First-principles data

crystal  space group  functional  result
NaAlTe2  I4/mcm  PBEsol, on the structure from B3LYP, of the electrons alone, at long wavelengths  n (PBEsol) 2.649; optical birefringence from the PBEsol functional 0.290
Sr4SbI5  C2/m  r²SCAN+rVV10  lattice contribution to the thermal conductivity at 300 K, maximized over direction (Boltzmann equation, r2SCAN functional) 1.25 W/(m K)
Y3Co13B2  P6/mmm  r2SCAN  net magnetic moment μ 0.97 μB/atom
Pd3P2S8  P-3m1  DD-r²SCANH with spin-orbit coupling  E_g^dir − E_g (DD-r2SCANH) 0.22 eV
Zn3Al2  R-3m  r2SCAN  bulk modulus 86 GPa
Y2ZrO5  Cmcm  r2SCAN  static dielectric constant ε_0 12.2
CaH4P2O8  P-1  r²SCAN+rVV10  bulk modulus 54 GPa
La5Si3O(213) surface  I4/mcm  r2SCAN  E_surf 0.87 J m-2